{"formula": "CaPd5", "sg": "P6/mmm", "xc": "LAK", "remark": "not checked against measurements", "ballistic conductance per area (across the (0001) plane) [×10¹⁵ S/m²]": 0.873, "ballistic conductance per area (across the (10-10) plane) [×10¹⁵ S/m²]": 0.593, "ballistic conductance per area (across the (11-20) plane) [×10¹⁵ S/m²]": 0.606, "ballistic conductance per area (across the (10-11) plane) [×10¹⁵ S/m²]": 0.841, "ballistic conductance per area (mean over all planes) [×10¹⁵ S/m²]": 0.757}
{"formula": "alpha-quartz SiO2", "case": "zirconium atom occupying a silicon lattice site neighboring an oxygen interstitial (Zr_Si–O_i), charge +2, spin 1, about C1 symmetry, nucleus: Zr with 5 O at 1.89 to 2.36 Å, part of the defect, 3.45 Å from the atom with the most spin", "xc": "DD-PBE0 on HSE06 geometries", "remark": "the isotropic part lacks core polarization", "axial ⁹¹Zr hyperfine coupling b (A∥ = a + 2b) [MHz]": -0.14}
{"formula": "reaction Co(Me-amd)2* → Co(CH3NC(CH3)NCH2)(Me-amd)* + H* on Co/Si-terminated CoSi(100) precovered with 6.4 Cl per nm²", "case": "1.56 nm² cell, Me-amd: N,N'-dimethylacetamidinate", "xc": "rev-vdW-DF2", "C-H distance in the transition state (breaking bond) [Å]": 1.67, "magnitude of the transition state's imaginary frequency (rigid slab) [cm-1]": 876, "net Bader charge on the adsorbate in the transition state [e]": -0.51, "zero-point correction to the forward barrier [eV]": -0.19}
{"formula": "underdense amorphous InGaZnO4 of density 4.75 g/cm³", "case": "O atom (bonded to 3 In; 3.88 Å from the defect) at interstitial H (charge +1; as a hydroxyl; nearest metals In at 2.6 Å, In at 2.6 Å, Zn at 3.7 Å, Zn at 3.7 Å and Zn at 3.8 Å)", "xc": "HSE06 on r2SCAN geometries", "remark": "such values missed their lab check; a learned potential made the glass", "quadrupole coupling C_Q of ¹⁷O [MHz]": 6.13}
{"formula": "nitrogen-decorated oxygen vacancy close to the a-Al2O3/bixbyite-In2O3(001) interface", "case": "5.2 Å into the a-Al2O3 from interface 1", "xc": "HSE", "remark": "one site in one model; the passivant doesn't stay bonded at the defect; this method missed its lab check", "isotropic N-14 hyperfine coupling of the atom with the most spin (charge state +4) [MHz]": 13.7}
{"formula": "HCl/ZrN(100), clean surface", "case": "coverage 0.73 per nm², reacted: split into Cl (on Zr) and H (on Zr), 1 Cl-H bond opened", "xc": "r2SCAN+rVV10", "remark": "the program warned about an electronic state", "nonlocal dispersion term of the adsorption energy [eV]": -0.09}
{"formula": "formation of HF* and Al* from AlF* and H* on Ru(0001)", "xc": "RPBE//rev-vdW-DF2", "remark": "only an estimate, as no saddle converged; the top lies below the separated reactants or products", "activation barrier from the separately adsorbed reactants [eV]": 2.35}
{"formula": "rutile TiO2", "case": "(100) film at 0% biaxial strain, space group I212121", "xc": "GGA-PBEsol", "remark": "not checked against measurements; its symmetry isn't settled; a negative frequency is imaginary", "lowest zone-center optical phonon (24-atom cell, no LO-TO splitting) [cm-1]": -9, "highest zone-center optical phonon (24-atom cell, no LO-TO splitting) [cm-1]": 795}
{"formula": "amorphous WO3 with 4.1 OH per nm² (a model of tungsten's native oxide)", "case": "reaction O-H* + Hf(NO3)4 → O-Hf(NO3)3* + HNO3, 1.46 nm² cell, gas at 10 Pa", "xc": "transition-state theory on optB88-vdW//r2SCAN+rVV10", "remark": "r2SCAN+rVV10 missed its lab check on sticking probabilities; a higher saddle may lie on the way; an upper limit; no saddle was found; one patch of a glass that a learned potential made; the path is probably at a poor site", "log10 of the reaction probability per collision (250 °C)": 0.0}
{"formula": "Cu", "sg": "Fm-3m", "case": "B step (close-packed, with a triangular microfacet) on the (111) surface, unreconstructed, one layer high", "xc": "GGA-PBEsol", "remark": "the same calculation in r2SCAN+rVV10 missed its lab check", "step formation energy per length (extrapolated to an isolated step from terraces 5.1 to 13.8 Å wide) [meV/Å]": 116.7}
{"formula": "amorphous hydrogenated silicon carbonitride (a-SiCN:H) containing 21 at.% hydrogen (Si46N32C26H28 model)", "case": "reaction Si-N + H2O → Si-OH + H-N of one molecule with one Si-N bond, scission of a representative 1.79 Å bond, with 4 N around the attacked silicon and 3 Si around the leaving nitrogen, whose other bonds lie 115° and 124° from it", "xc": "r2SCAN+rVV10", "remark": "not checked against measurements; the glass is a bond-switching model; other bonds change too; this glass's gap and easiest reactions may be those of defects", "energy of the molecule beside the bond before it reacts (relative to the free gas and the empty glass) [eV]": 0.35}
{"formula": "the reaction SiH2CH2CHCH2* → CH2CHCH2* + SiH2* on Si-terminated PtSi(011) (axes b < a < c)", "xc": "harmonic transition-state theory on r2SCAN+rVV10//rev-vdW-DF2", "remark": "the same calculation in rev-vdW-DF2 missed its lab check on barriers", "log10 of the forward rate constant in s⁻¹ (200 °C)": 4.3, "log10 of the forward rate constant in s⁻¹ (300 °C)": 6.1, "log10 of the forward rate constant in s⁻¹ (400 °C)": 7.3, "log10 of the backward rate constant in s⁻¹ (300 °C, per site at unit coverages)": 5.8}
{"formula": "gaseous diethyl ether (Et2O)", "case": "C atom (bonded to 3 H and C; one of 2 alike), isolated molecule", "xc": "r2SCAN+rVV10", "bond length C-H [Å]": 1.09, "bond length C-C [Å]": 1.51}
{"formula": "gas-phase reaction SiH2(NHtBu)2 + HF → SiH2F(NHtBu) + tBuNH2", "xc": "CCSD(T)//PBE0-D3(BJ)", "remark": "not checked against measurements", "reaction enthalpy at 298 K [kJ/mol]": -87.1}
{"formula": "AlN", "case": "manganese atom occupying an aluminum lattice site (Mn_Al), charge state +2, 2 unpaired electrons", "xc": "r²SCAN", "distance from Mn to N (the 3 nearest N) [Å]": 1.81, "stretching force constant between Mn and N (the 3 nearest N) [eV/Å²]": 13.4, "distance from Mn to N (the 4th nearest N) [Å]": 1.82, "stretching force constant between Mn and N (the 4th nearest N) [eV/Å²]": 12.3}
{"formula": "WC", "sg": "P-6m2", "case": "molybdenum hopping between interstitial positions", "xc": "RPBE on r2SCAN geometries", "remark": "not checked against measurements", "migration barrier (within the (001) plane) [eV]": 2.04, "upper bound on the migration barrier (in all three dimensions) [eV]": 3.58, "solution energy at the highest saddle (against bulk Mo) [eV]": 12.93}
{"formula": "CH3I adsorbed on Si-terminated hexagonal MoSi2(10-11)", "xc": "rev-vdW-DF2", "zero-point energy change on adsorption [eV]": 0.02, "net Bader charge on the adsorbate [e]": 0.09, "work function change on adsorption (one adsorbate per 1.07 nm²) [eV]": -0.53, "highest harmonic wavenumber of the adsorbate [cm-1]": 3104}
{"formula": "aqueous SiF3-SnH3 + OH⁻ reaction (Si–Sn cleavage, SiGeSn cluster model)", "case": "explicit solvation by 3 further H2O, 1 mol dm⁻³ etchant, by an associative mechanism", "xc": "ωB97M-V/SMD//B3LYP-D4", "remark": "this method missed its lab check", "Gibbs energy of the fourth intermediate relative to the separated reactants (with the bond broken and a new group on the center, 25 °C) [kJ/mol]": -66.0, "Gibbs energy of the fifth transition state relative to the separated reactants (H transfer, 25 °C) [kJ/mol]": -61.9, "Gibbs energy of the product complex relative to the separated reactants (25 °C) [kJ/mol]": -164.2}
{"formula": "gaseous Mn(CO)2", "case": "name: dicarbonylmanganese", "xc": "binary-encounter-Bethe (BEB) theory on Hartree-Fock orbitals with an ωB97M-V threshold", "remark": "not checked against measurements; Hartree-Fock's electronic state may differ from DFT's", "total electron-impact ionization cross section at 8 eV [Å²]": 0.386, "total electron-impact ionization cross section at 10 eV [Å²]": 0.928, "total electron-impact ionization cross section at 12 eV [Å²]": 1.38, "total electron-impact ionization cross section at 15 eV [Å²]": 1.92, "total electron-impact ionization cross section at 20 eV [Å²]": 3.30, "total electron-impact ionization cross section at 30 eV [Å²]": 5.87}
{"formula": "hexagonal La2O3", "sg": "P-3m1", "case": "interstitial H next to interstitial H, in its lowest form at each charge", "xc": "r²SCAN", "remark": "the pair may not be bound; not checked against measurements", "lowest principal value of the elastic dipole (positive if it expands the crystal) (charge -2, Fermi level at the valence band top) [eV]": 0.6, "middle principal value of the elastic dipole (positive if it expands the crystal) (charge -2, Fermi level at the valence band top) [eV]": 10.9, "highest principal value of the elastic dipole (positive if it expands the crystal) (charge -2, Fermi level at the valence band top) [eV]": 12.3}
{"formula": "gas-phase ion-pair formation e⁻ + Zr(MeCp)Me(OMe) → ZrMe(OMe)⁺ + MeCp⁻ + e⁻", "xc": "PBE0-D3(BJ)//ωB97X-D3(BJ)", "remark": "not checked against measurements", "thermochemical threshold energy at 0 K [eV]": 8.84}
{"formula": "aqueous [CdF4]²⁻", "case": "tetrahedral, singlet", "xc": "ωB97M-V/SMD//B3LYP-D4 with no outer waters", "intrinsic atomic orbital charge on Cd [e]": 1.61, "mean intrinsic atomic orbital charge per F ligand [e]": -0.90}
{"formula": "4H-SiC", "sg": "P63mc", "case": "rhenium atom occupying a silicon lattice site (Re_Si), k configuration on the Si sublattice, M(q = +1) = 2 μ_B, M(q = 0) = 1 μ_B", "xc": "HISS", "remark": "such values missed their lab check", "emission width at 0 K (electron capture at charge +1) [eV]": 0.31, "emission width at 0 K (hole capture at charge 0) [eV]": 0.32}
{"formula": "clean C54-TiSi2(001)", "case": "surface Ti atom (bonded to H and 8 Si, and to C and In of the adsorbate; level with the adsorbate-free surface's top heavy atom) beside reacted InMe3 (split into C2H6In (on Si and Ti) and CH3 (on Si)), surface coverage 0.64 nm⁻²", "xc": "PBEsol ΔSCF on r2SCAN+rVV10 geometries", "remark": "its lab check passed, but had no case like this; the thin slab distorts; the surface is metastable, as it has a lower form; its calibration, in a metal, may not carry over; other products may be lower", "core-level Ti 2p3/2 binding energy (from the Fermi level, calibrated to one measured line) [eV]": 454.00}